r²SCAN run on Cu₄Ge₂TeSSe₄ (Cm), 2/2 superlattice finished: ΔH_f = -0.26 eV/atom